compound & space group & method & remark & result \\
\hline
Ba2HfOS3 & Immm & MS1 & - & formation energy -2.4 eV per atom \\
Cd3Mg2S4Se & R3m & HSE & - & crystal density 3.935 g/cm3; mean distance to the closest neighbouring atom 2.507 Å; lattice parameter a 4.135 Å; lattice constant c 50.70 Å; average distance from the Mg site to its 4 nearest neighbors 2.485 Å \\
cesium calcium tantalum oxide (CsCa2TaO5) & Immm & GGA-PBEsol & without LO-TO splitting & highest-frequency Γ mode without LO–TO splitting 715 cm-1 \\
scandium indium sulfide (ScInS2) & R-3m & PET-OMAD-S (machine-learned potential) & without LO-TO splitting & highest-frequency Γ mode without LO–TO splitting 316 cm-1 \\